When Mg at the Σ5 (001) twist boundary in face-centred cubic Rh (Γ = 1/0.72 atoms/nm²) is calculated with DFT-r2SCAN (remark: not checked against measurements), the free-surface segregation energy from a substitutional site in bulk Rh (negative if bound) (solute at its most stable site on either fracture surface) is -0.79 eV.